Task: estimate the r²SCAN+rVV10 result for Ga2MgS2Se2 (R-3m).
Answer: calculated band gap 0.54 eV

Q: What does DFT (r2SCAN) give for hexagonal GePd2?
A: The volume is 15.1 Å³ per atom.

Q: What does DFT (r2SCAN) give for CrMn2O6 (P-31m)?
A: The volume is 9.1 Å³ per atom.

Task: estimate the r²SCAN+rVV10 result for B3BiS5Se (P2_1/c).
Answer: calculated band gap 2.09 eV